- HfGeTe [P4/nmm]: r²SCAN unscreened plasma energy of free electrons 3.67 eV, least unscreened plasma energy over polarisations 1.00 eV, lowest plasmon 18.16 eV, sunlight absorbed by an opaque piece 58 %, daylight through a 10 nm film 41 %, width of hyperbolic range 0.64 eV
- RuCuAl₂ [Cmme]: r²SCAN unscreened plasma energy of free electrons 3.30 eV, least unscreened plasma energy over polarisations 3.08 eV, lowest plasmon 19.18 eV, sunlight absorbed by an opaque piece 53 %, daylight through a 10 nm film 30 %, width of hyperbolic range 0.00 eV
- Sr₃AuIn₃Ge₂ [P6̄2m]: r²SCAN unscreened plasma energy of free electrons 2.77 eV, least unscreened plasma energy over polarisations 2.53 eV, lowest plasmon 11.98 eV, interband onset 0.42 eV, plasmonic quality −ε1/ε2 at 633 nm 0.10, sunlight absorbed by an opaque piece 43 %
- Zr3PSe3 [P21/m]: r²SCAN unscreened plasma energy of free electrons 2.96 eV, least unscreened plasma energy over polarisations 1.18 eV, lowest plasmon 18.91 eV, sunlight absorbed by an opaque piece 56 %, daylight through a 10 nm film 38 %, width of hyperbolic range 0.32 eV
- SrPd3Ga5 [Cmcm]: r²SCAN unscreened plasma energy of free electrons 4.37 eV, least unscreened plasma energy over polarisations 2.75 eV, lowest plasmon 13.17 eV, plasmonic quality −ε1/ε2 at 633 nm 0.63, sunlight absorbed by an opaque piece 34 %, daylight through a 10 nm film 34 %
- W2Al5 [P4/mbm]: r²SCAN unscreened plasma energy of free electrons 2.94 eV, least unscreened plasma energy over polarisations 2.85 eV, lowest plasmon 18.61 eV, plasmonic quality −ε1/ε2 at 633 nm 0.12, sunlight absorbed by an opaque piece 43 %, daylight through a 10 nm film 28 %
- Ba₂ZnAl₄Si₃ [P4̄m2]: r²SCAN unscreened plasma energy of free electrons 4.47 eV, least unscreened plasma energy over polarisations 1.31 eV, lowest plasmon 12.58 eV, plasmonic quality −ε1/ε2 at 633 nm 0.03, sunlight absorbed by an opaque piece 41 %, daylight through a 10 nm film 21 %
- AgAu₅Si [P4/mmm]: r²SCAN unscreened plasma energy of free electrons 7.28 eV, least unscreened plasma energy over polarisations 7.21 eV, plasmonic quality −ε1/ε2 at 633 nm 1.5, sunlight absorbed by an opaque piece 24 %, daylight through a 10 nm film 35 %, width of hyperbolic range 0.00 eV
- Y₅MgZn₆ [Immm]: r²SCAN unscreened plasma energy of free electrons 3.23 eV, least unscreened plasma energy over polarisations 3.06 eV, lowest plasmon 12.89 eV, sunlight absorbed by an opaque piece 44 %, daylight through a 10 nm film 26 %, width of hyperbolic range 0.00 eV
- CaLa₃Y₂Se₆ [C2/m]: r2SCAN+rVV10 unscreened plasma energy of free electrons 4.04 eV, least unscreened plasma energy over polarisations 3.81 eV, lowest plasmon 11.46 eV, plasmonic quality −ε1/ε2 at 633 nm 0.31, sunlight absorbed by an opaque piece 44 %, daylight through a 10 nm film 73 %
- Sc₃IrIn₃Sn₂ [P6̄2m]: r²SCAN unscreened plasma energy of free electrons 2.74 eV, lowest plasmon 13.64 eV, sunlight absorbed by an opaque piece 50 %, daylight through a 10 nm film 22 %, width of hyperbolic range 0.00 eV, mean interband ε2 from 800 to 2500 nm 15
- Sc₂Rh₂Au [P4/mbm]: r²SCAN unscreened plasma energy of free electrons 3.50 eV, least unscreened plasma energy over polarisations 3.07 eV, lowest plasmon 10.91 eV, plasmonic quality −ε1/ε2 at 633 nm 0.13, sunlight absorbed by an opaque piece 41 %, daylight through a 10 nm film 23 %